First-principles data

| Formula | Symmetry | Functional | Bulk modulus K [GPa] |
|---|---|---|---|
| Cd₂TeCl₂ | #164 | DFT-LDA | 42 |
| Mo₃Ta | #225 | DFT (PBEsol) | 265 |